| Formula | Symmetry | Theory | Remark | Energy of formation [eV per atom] |
|---|---|---|---|---|
| CrIr5 | Amm2 | HSE06 | doubtful: it includes the strain energy of another functional's geometry | 0.11 |